formula & space group & case & theory & remark & result \\
\hline
4H-silicon carbide & - & complex formed by C on the Si site and vanadium replacing Si, 4H polytype, charge +1, on the Si site with 4 C at 1.88 to 1.89 Å and the Si site with 4 C at 1.89 to 1.90 Å, atom: Si with 4 C at 1.87 to 1.92 Å, 3.0 Å from the defect & PBEsol ΔSCF on r²SCAN geometries & such values missed their lab check; the frozen core may make Si's shifts 10 to 20% too large & Si 2p BE shift referenced to the same crystallographic site in the pristine host 0.46 eV; ΔE$_B$(Si 2p) relative to the perfect-crystal Si site average 0.44 eV \\
(100)-oriented orthorhombic Hf$_{0.5}$Zr$_{0.5}$O$_2$ on amorphous SiO$_2$ & - & Si atom (bonded to 4 O at 1.59 to 1.63 Å; 7.3 Å from the defect's centre; 0.6 Å into the amorphous SiO2 from the interface) at interstitial H (charge +1; 2.1 Å into the amorphous SiO2 from the interface) in a stack & PBEsol ΔSCF on HSE06 geometries & atoms' shifts narrowly missed their lab check; one small model of the interface; the alloy is an ordered stand-in; the frozen core made Si's shifts 12% too large in test molecules & core-level shift (CLS) of Si 2p from its mean binding energy inside the pristine (defect-free) amorphous SiO$_2$ -0.60 eV; initial-state (IS) core-level shift ΔE$_{IS}$ of Si 2p, with the mean binding energy inside the defect-free amorphous SiO$_2$ taken as zero -0.07 eV; Si 2p CLS, screening part (ref. mean line inside defect-free a-SiO$_2$) -0.53 eV \\
Si$_3$N$_4$/Al$_{0.25}$Ga$_{0.75}$N stack with interfaces on the polar Al$_{0.25}$Ga$_{0.75}$N faces & - & Si atom (bonded to 3 N at 1.74 to 1.82 Å and 1 Si at 2.44 Å; 1.8 Å from the defect's centre; 4.6 Å into the amorphous Si3N4 from the interface at the metal face (0001) of Al0.25Ga0.75N) at an N vacancy (charge +1; 5.3 Å into the amorphous Si3N4 from the interface at the N face (000-1) of Al0.25Ga0.75N) in a stack & r²SCAN ΔSCF on HSE06 geometries & atoms' shifts narrowly missed their lab check; one small model of the interface; includes a wider rearrangement of the stack; the frozen core made Si's shifts 12% too large in test molecules & core-level shift (CLS) of Si 2p from its mean binding energy inside the pristine (defect-free) amorphous Si$_3$N$_4$ -0.77 eV \\
SiO2 on Si(001) & - & Si atom (bonded to 4 Si at 2.33 to 2.35 Å; 2.6 Å from the defect's centre; 6.4 Å into the Si from the other interface) at interstitial H (charge -1; 8.9 Å into the Si from the interface) in a stack & HSE06 ΔSCF & atoms' shifts narrowly missed their lab check; one small model of the interface; the frozen core made Si's shifts 12% too large in test molecules & Si 2p core-level shift relative to the mean binding energy inside defect-free Si -0.57 eV \\
SiO$_2$/Si$_{0.5}$Ge$_{0.5}$(001) strained to Si & - & Si atom (bonded to 3 O at 1.63 to 1.65 Å and 1 Si at 2.47 Å; 1.4 Å from the defect's centre; 5.9 Å into the amorphous SiO2 from the other interface) at an O vacancy (charge 0; 5.6 Å into the amorphous SiO2 from the interface) in a stack & r²SCAN ΔSCF on HSE06 geometries & atoms' shifts narrowly missed their lab check; one small model of the interface; the alloy is an ordered stand-in; the frozen core made Si's shifts 12% too large in test molecules & defect-induced shift in the Si 2p binding energy of the same atom -0.63 eV \\
amorphous SiO2 between TiN(001) electrodes with 1.7 more O per nm² & - & Si atom (bonded to 2 O at 1.66 to 1.75 Å, 1 N at 1.90 Å and 1 Ti at 2.57 Å; 3.4 Å from the defect's centre; 2.0 Å into the amorphous SiO2 from the electrode's outer plane) at F on O's site (2.0 Å into the amorphous SiO2 from the electrode's outer plane) in a stack & LAK ΔSCF on r²SCAN geometries & atoms' shifts narrowly missed their lab check; one small model of the interface; the frozen core made Si's shifts 12% too large in test molecules & defect-induced shift in the Si 2p binding energy of the same atom -1.76 eV \\
film of HfO$_2$ on SiO$_2$-covered Si(001) & - & Si atom (bonded to 1 B at 2.05 Å and 3 Si at 2.38 to 2.39 Å; bonded to the added B; 1.7 Å into the Si from the Si/SiO2 interface at the channel's upper face) at a Si dangling bond (backed by two Si and one O) with B in place of the Si (charge 0; 1.0 Å into the Si from the Si/SiO2 interface at the channel's upper face) in a stack & PBEsol ΔSCF on HSE06 geometries & atoms' shifts narrowly missed their lab check; one small model of the interface; the frozen core made Si's shifts 12% too large in test molecules & Si 2p core-level shift relative to the mean binding energy inside defect-free Si -0.14 eV; Si 2p initial-state shift with respect to the average binding energy in the interior of the silicon without the defect -0.27 eV; Si 2p final-state shift, referenced to the mean peak position in the interior of the pristine Si 0.13 eV \\
SiO$_2$ on (11$\bar{2}$0)-oriented SiC (4H polytype) & - & Si atom (bonded to 1 O at 1.83 Å and 3 C at 1.85 to 1.86 Å; 1.9 Å from the defect's centre; 2.3 Å into the 4H-SiC from the interface) at a C vacancy (charge +1; spin moment 1 μB; 2.2 Å into the 4H-SiC from the interface) in a stack & r²SCAN ΔSCF on HSE06 geometries & atoms' shifts narrowly missed their lab check; one small model of the interface; the mean of any spin-split line; atoms move off their sites; the frozen core made Si's shifts 12% too large in test molecules & Si 2p XPS chemical shift from the mean binding energy in the defect-free 4H-SiC interior 1.49 eV \\
amorphous SiO$_2$ film on a monolayer of MoS$_2$ & - & Si atom (bonded to 4 O at 1.57 to 1.77 Å; 3.4 Å from the defect's centre; 4.5 Å into the amorphous SiO2 from the interface) at an O vacancy (charge +2; 2.7 Å into the amorphous SiO2 from the interface) in a stack & r²SCAN ΔSCF on HSE06+D3(BJ) geometries & atoms' shifts narrowly missed their lab check; one small model of the interface; atoms move off their sites; not converged with the cell's size; the frozen core made Si's shifts 12% too large in test molecules & defect-induced shift in the Si 2p binding energy of the same atom 1.69 eV \\
SiO2 on Si0.75Ge0.25(001) strained to Si & - & Si atom (bonded to 3 Si at 2.33 to 2.34 Å and 1 Ge at 2.37 Å; 2.6 Å from the defect's centre; 8.9 Å into the Si0.75Ge0.25 from the interface) at interstitial H (charge -1; 8.9 Å into the Si0.75Ge0.25 from the interface) in a stack & HSE06 ΔSCF & atoms' shifts narrowly missed their lab check; one small model of the interface; the alloy is an ordered stand-in; the frozen core made Si's shifts 12% too large in test molecules & defect-induced shift in the Si 2p binding energy of the same atom -0.55 eV \\
HfO2/SiO2 on Si0.75Ge0.25(001) strained to Si & - & Si atom (bonded to 1 O at 1.66 Å, 2 Ge at 2.35 to 2.36 Å and 1 Si at 2.42 Å; bonded to the added O; 0.7 Å into the Si0.75Ge0.25 from the Si0.75Ge0.25/SiO2 interface at the channel's lower face) at a Si dangling bond (backed by two Ge and one Si) with added OH (charge 0; 0.3 Å into the amorphous SiO2 from the Si0.75Ge0.25/SiO2 interface at the channel's lower face) in a stack & PBEsol ΔSCF on HSE06 geometries & atoms' shifts narrowly missed their lab check; one small model of the interface; the alloy is an ordered stand-in; the frozen core made Si's shifts 12% too large in test molecules & defect-induced shift in the Si 2p binding energy of the same atom 0.74 eV; initial-state part of the defect-induced Si 2p BE shift (same atom, with vs. without the defect) 0.63 eV; ΔE$_B$^final(Si 2p), screening term only, vs. the same atom without the defect 0.11 eV \\
SiO$_2$/GaN stack with interfaces on the polar GaN faces & - & Si atom (bonded to 3 O at 1.58 to 1.60 Å and 1 H at 1.60 Å; bonded to the added H; 1.9 Å into the amorphous SiO2 from the interface at the Ga face (0001) of GaN) at an O vacancy with added H (charge +1; 0.9 Å into the amorphous SiO2 from the interface at the Ga face (0001) of GaN) in a stack & HSE06 ΔSCF & atoms' shifts narrowly missed their lab check; one small model of the interface; the frozen core made Si's shifts 12% too large in test molecules & core-level shift (CLS) of Si 2p from its mean binding energy inside the pristine (defect-free) amorphous SiO$_2$ 0.09 eV \\
monoclinic HfO2 & P21/c & Si on Hf's site next to interstitial Li, charge +1, atom: Si with 5 O at 1.67 to 1.84 Å and 1 Li at 2.43 Å, part of the defect & HSE06 ΔSCF on r²SCAN geometries & such values missed their lab check; the frozen core may make Si's shifts 10 to 20% too large & Si 2p XPS chemical shift vs. Si on the Hf site (q = 0) 0.34 eV \\
pseudomorphic Si$_{0.5}$Ge$_{0.5}$ layer on the Si(001) substrate & - & Si atom (bonded to 2 Si at 2.35 to 2.41 Å and 1 Ge at 2.40 Å; 2.1 Å from the defect's centre; 6.2 Å into the Si0.5Ge0.5 from the interface) at a Ge vacancy (charge -1; spin moment 1 μB; 4.9 Å into the Si0.5Ge0.5 from the interface) in a stack & PBEsol ΔSCF on HSE06 geometries & atoms' shifts narrowly missed their lab check; one small model of the interface; the mean of any spin-split line; the frozen core made Si's shifts 12% too large in test molecules & Si 2p core-level shift (CLS) from the mean binding energy inside the Si$_{0.5}$Ge$_{0.5}$ in the absence of the defect -0.67 eV \\
HfO$_2$ on SiO$_2$ (both amorphous) & - & Si atom (bonded to 3 O at 1.59 to 1.61 Å and 1 F at 1.63 Å; bonded to the added F; 1.3 Å into the amorphous SiO2 from the interface) at an O vacancy with added 2 F (charge 0; 0.5 Å into the amorphous HfO2 from the interface) in a stack & HSE06 ΔSCF & atoms' shifts narrowly missed their lab check; one small model of the interface; includes a wider rearrangement of the stack; the frozen core made Si's shifts 12% too large in test molecules & defect-induced shift in the Si 2p binding energy of the same atom 1.24 eV \\
rhombohedral lanthanum aluminate & - & complex formed by Si replacing Al and the La vacancy, charge -2, atom: Si with 6 O at 1.79 to 1.85 Å, part of the defect & PBEsol ΔSCF on r²SCAN geometries & such values missed their lab check; the frozen core may make Si's shifts 10 to 20% too large & Si 2p XPS chemical shift vs. Si on the Al site (q = +1) -0.29 eV \\
h-boron nitride & P6$_3$/mmc & complex formed by O replacing N and Si replacing B, at the measured lattice, charge 0, atom: Si with 2 N at 1.75 Å and 1 O at 1.91 Å, part of the defect & PBEsol ΔSCF on r²SCAN geometries & such values missed their lab check; the frozen core may make Si's shifts 10 to 20% too large & Si 2p XPS chemical shift vs. Si on the B site (q = +1) -2.38 eV \\
Al$_2$O$_3$ film on the Si(001) substrate & - & Si atom (bonded to 2 O at 1.70 to 1.80 Å and 2 Si at 2.41 to 2.44 Å; 0.0 Å from the defect's centre; 0.1 Å into the Si from the interface) at a Si dangling bond (backed by two Si and one O) (charge +1; 0.1 Å into the Si from the interface) in a stack & PBEsol ΔSCF on HSE06 geometries & atoms' shifts narrowly missed their lab check; one small model of the interface; the frozen core made Si's shifts 12% too large in test molecules & Si 2p core-level shift relative to the mean binding energy inside defect-free Si 2.47 eV; Si 2p initial-state shift with respect to the average binding energy in the interior of the silicon without the defect 2.21 eV; Si 2p final-state shift, referenced to the mean peak position in the interior of the pristine Si 0.26 eV \\
pseudomorphic Si0.75Ge0.25 on Si(001) & - & Si atom (bonded to 3 Si at 2.35 to 2.49 Å; 2.1 Å from the defect's centre; 7.5 Å into the Si0.75Ge0.25 from the other interface) at a Si vacancy (charge 0; 7.6 Å into the Si0.75Ge0.25 from the interface) in a stack & PBEsol ΔSCF on HSE06 geometries & atoms' shifts narrowly missed their lab check; one small model of the interface; the frozen core made Si's shifts 12% too large in test molecules & defect-induced shift in the Si 2p binding energy of the same atom -0.11 eV; initial-state part of the defect-induced Si 2p BE shift (same atom, with vs. without the defect) 0.34 eV; ΔE$_B$^final(Si 2p), screening term only, vs. the same atom without the defect -0.45 eV \\
zinc-blende gallium antimonide & - & complex formed by Si replacing Sb and the Sb vacancy, charge 0, atom: Si with 4 Ga at 2.39 to 2.45 Å, part of the defect & HSE06 ΔSCF on r²SCAN geometries & such values missed their lab check; one k-point can split like atoms by about 0.3 eV; the frozen core may make Si's shifts 10 to 20% too large & Si 2p XPS chemical shift vs. Si on the Sb site (q = -1) 0.30 eV \\
α-Al2O3 & R-3c & Si on Al's site next to Zr on Al's site, charge -2, atom: Si with 3 O at 1.93 Å and 1 Al at 2.37 Å, part of the defect & r²SCAN ΔSCF & such values missed their lab check; the frozen core may make Si's shifts 10 to 20% too large & Si 2p XPS chemical shift vs. Si on the Al site (q = +1) -5.90 eV; initial-state contribution to the Si 2p core-level shift relative to substitutional Si on the Al site in charge state +1 -5.26 eV; final-state contribution to the Si 2p core-level shift relative to Si on the Al site in charge state +1 -0.64 eV \\
monoclinic zirconia & P2$_1$/c & complex formed by Si replacing Zr and Y replacing Zr, charge -1, atom: Si with 4 O at 1.64 to 1.70 Å, part of the defect & PBEsol ΔSCF on r²SCAN geometries & such values missed their lab check; the frozen core may make Si's shifts 10 to 20% too large & Si 2p XPS chemical shift vs. Si on the Zr site (q = 0) -0.30 eV \\
Si3N4 on Si(001) & - & Si atom (bonded to 3 Si at 2.36 to 2.50 Å; 2.1 Å from the defect's centre; 8.2 Å into the Si from the other interface) at a Si vacancy (charge 0; 9.3 Å into the Si from the interface) in a stack & HSE06 ΔSCF & atoms' shifts narrowly missed their lab check; one small model of the interface; the frozen core made Si's shifts 12% too large in test molecules & defect-induced shift in the Si 2p binding energy of the same atom 0.03 eV \\
film of Hf$_{0.5}$Zr$_{0.5}$O$_2$ on SiO$_2$-covered Si(001) & - & Si atom (bonded to 3 O at 1.62 to 1.65 Å and 1 Si at 2.42 Å; 1.6 Å from the defect's centre; 2.6 Å into the amorphous SiO2 from the Si/SiO2 interface at the channel's lower face) at an O vacancy (charge 0; 2.3 Å into the amorphous SiO2 from the SiO2/Hf0.5Zr0.5O2 interface nearest the channel's lower face) in a stack & r²SCAN ΔSCF on HSE06 geometries & atoms' shifts narrowly missed their lab check; one small model of the interface; includes a wider rearrangement of the stack; the frozen core made Si's shifts 12% too large in test molecules; includes this model's interface dipole & Si 2p core-level shift relative to the mean binding energy inside defect-free Si 2.99 eV \\